First-principles data

V2FePd5 (P-4m2), on the lattice of V2FeCu5 by DFT-PBEsol (remark: doubtful) -> net magnetic moment μ 0.02 μB per atom
cubic Mo2O7Y2 (Fd-3m, no. 227), uniaxial strain ε = -0.8% along [001] by DFT-PBEsol -> net magnetic moment μ 0.36 μB per atom